Calculations on a sheet of TeSe2 [C2/m] (2 layers) with rVV10 yield a CBM effective mass of 0.24 m₀. With PBEsol, we obtain for triclinic Cu8GaAl2 [P-1, #2] (remark: doubtful: it relaxed to a cell whose proportions differ from the given one's by over 8%; without LO-TO splitting) a highest-frequency Γ mode without LO–TO splitting of 326 cm-1. Calculations on Ir substituting for Rh in cubic Nb6MnRh [Pm-3, #200] (sublattice concentration 1/4) with PBEsol yield a substitution energy E_sub of -0.6 eV. Calculations on CaScPt2Al [I-4m2] with PET-MAD-S 1.6 (machine-learned potential) yield a compression modulus of 93 GPa. With HISS+SOC, we obtain for the (11-20) trigonal K6O2Se surface [P-31m, #162] (13.8 Å thin film) a calculated E_g (direct) of 2.249 eV. Calculations on tetragonal Ba4Sr4Ca5 [I4/m, #87] with PET-OMAD-S (machine-learned potential) (remark: without LO-TO splitting) yield a highest-frequency Γ mode without LO–TO splitting of 123 cm-1. With PBEsol, we obtain for triclinic Pd9PtAl4 [P1, #1] (intermediate defect pair) a D(E) averaged from about 0.4 eV below to about 0.4 eV above E_F of 0.377 states/eV per atom. With HSEsol, we obtain for the (001) surface of Mg4In4Sn [I4/mmm] (8.8 Å film) a D(E) averaged from about 0.2 eV below to about 0.2 eV above E_F of 0.374 states/eV per atom. With HSE06, we obtain for monoclinic CsK2Au3C6 [C2/m, #12] a ΔH_f of 0.2 eV/atom. With HSE06, we obtain for a (111)-oriented surface of cubic lithium hexahydridoplatinate(IV) [Fm-3m, #225] (3.8 Å thin film) a calculated E_g (direct) of 5.598 eV. Calculations on Si substituting for Sb in Mo5Sb4 [I4/m] (1 in 12) with r2SCAN+rVV10+SOC yield a D(E) averaged from about 0.4 eV below to about 0.4 eV above E_F of 0.544 states/eV per atom. Calculations on S substituting for N in hexagonal Zr2InN [P6_3/mmc, #194] (sublattice concentration 1/8) with PBEsol yield a D(E) averaged from about 0.4 eV below to about 0.4 eV above E_F of 0.413 states/eV per atom. Calculations on the (10-10) trigonal PdPtSb2 surface [P-3m1, #164] (7.1 Å thin film) with rev-vdW-DF2 yield a work function Φ of 4.7 eV. Calculations on trigonal Co2Ag [P-3m1, #164] with r2SCAN yield a D(E) averaged from about 0.2 eV below to about 0.2 eV above E_F of 0.630 states/eV per atom, a spin polarization near the Fermi level of -57.39 % and a largest atomic spin magnetic moment of 1.995 Bohr magnetons. With PBEsol, we obtain for neutral H in an interstitial position in hexagonal Ni6InSb [P-6m2, #187] (24-atom supercell) a D(E) averaged from about 0.4 eV below to about 0.4 eV above E_F of 0.796 states/eV per atom. With AM05, we obtain for Sn substituting for I (site 3 of 4) in triclinic BaPdI4O12 [P1, #1] (Sn doping level: 25%) a total spin moment m_s of the cell of 1 Bohr magnetons and a largest atomic spin magnetic moment of 0.357 Bohr magnetons. With MACE-MPA-0 (machine-learned potential), we obtain for Hg substituting for Al (site 8 of 15) in orthorhombic Co4Al13 [Pnnm, #58] (sublattice concentration 1/78) a substitution energy E_sub of 1.4 eV. With r2SCAN+SOC, we obtain for the (0001) surface of NbGe2 [P6422] (9.0 Å film) a work function Φ of 4.3 eV. Calculations on the (110) tetragonal LaNi2GeSb surface [P4/nmm, #129] (6.4 Å thin film) with HSE06 yield a calculated E_gap of 0.0 eV. With rVV10, we obtain for Mn2CoO6 [P-31m] (remark: doubtful) a ΔH_f of -1.5 eV/atom. Calculations on the (100) tetragonal Ir4Al surface [I4/m, #87] (9.0 Å thin film) with PBEsol yield a D(E) averaged from about 0.2 eV below to about 0.2 eV above E_F of 0.916 states/eV per atom. With PBEsol, we obtain for orthorhombic V3Co5 [Cmmm, #65] a D(E) averaged from about 0.4 eV below to about 0.4 eV above E_F of 1.147 states/eV per atom, a spin polarization near the Fermi level of 0.80 % and a largest atomic spin magnetic moment of 0.085 Bohr magnetons. Calculations on a neutral Nb interstitial in Ba3MgTaNbO9 [P3m1] (30-atom cell, from the pure elements) with PBEsol yield a ΔE_f of 6.7 eV. Calculations on monoclinic FeCo4PdPt5Cu [Pm, #6] with EAM (force field) yield an isotropic shear modulus μ (Hill approximation) of 62.00 GPa, a Young's modulus (Voigt–Reuss–Hill average) of 169.9 GPa, a maximum zone-centre vibrational frequency of the computational cell of 249.8 cm-1, an excess enthalpy over a mechanical mixture of Pmm2 FeCo4Pt6Cu and Pmm2 FeCo4Pd6Cu of 4.215 meV/atom, a Voigt-Reuss-Hill Poisson ratio ν_VRH of 0.370 and a longitudinal sound velocity v_l (polycrystalline) of 4.418 km/s. With HSE06, we obtain for trigonal CaMg5As4 [P-3m1, #164] a lattice parameter a of 4.311 Å, a lattice parameter c of 13.84 Å, a volumetric mass density of 3.440 g/cc, an average nearest-neighbour interatomic distance of 2.700 Å and a shortest interatomic contact of 2.624 Å. Calculations on a neutral O interstitial in HCrO2 [Cc] (32-atom cell) with DD-r2SCANH yield a calculated largest gap near E_F of 3.921 eV, a calculated occupied-unoccupied gap of 3.921 eV, a total spin moment m_s of the cell of 0.000 Bohr magnetons and a largest atomic spin magnetic moment of 2.889 Bohr magnetons. When HCrO2 (phase not stated) is measured, the optical gap is 3.0 eV (n-type inner layer of passive film on Cr, pH 8.5 buffer, photocurrent spectroscopy). With r2SCAN, we obtain for tetragonal LiBiF4 [I4_1/a, #88] a calculated E_gap of 5.4 eV. Calculations on monoclinic Mg2TaN3 [C2/c, #15] with PBEsol yield a direction-averaged hole mass m_h (harmonic mean) of 0.594 m₀, an isotropic shear modulus μ (Hill approximation) of 73.09 GPa, a Young's modulus (Voigt–Reuss–Hill average) of 189.2 GPa, a Voigt-Reuss-Hill Poisson ratio ν_VRH of 0.295 and a longitudinal sound velocity v_l (polycrystalline) of 6.384 km/s. Calculations on orthorhombic Zr3CoGe2 [Pnma, #62] with HSE12 yield a calculated E_gap of 0.0 eV. With r2SCAN, we obtain for Ag substituting for Ni in cubic AuNiBi [F-43m, #216] (sublattice concentration 1/8) a lattice parameter a of 6.246 Å, an average of the 8 shortest interatomic distances from the doping site of 2.845 Å and a relative change in volume per atom of 2.566 %. With PBEsol, we obtain for Zn substituting for Ag (site 1 of 3) in rhombohedral Ag5Cu2 [R-3m, #166] (sublattice concentration 1/20) (remark: doubtful) a D(E) averaged from about 0.4 eV below to about 0.4 eV above E_F of 0.253 states/eV per atom. With HSE06+D3(BJ), we obtain for the neutral I self-interstitial in monoclinic CdSn2I6 [C2/m, #12] (27-atom supercell) (remark: doubtful: the cell, or its vacuum, may be too small for this result) a calculated largest gap near E_F of 0.839 eV and a calculated occupied-unoccupied gap of 0.000 eV.